Calculated properties

Compound  Symmetry  Case  Theory  Strain-induced change in total energy [meV/atom]  Average in-plane stress (tensile positive) [GPa]
Ga$_6$AlN$_7$  No. 12  +0.5% equibiaxial strain in (100)  SevenNet-l3i5 (machine-learned potential)  0.346  1.119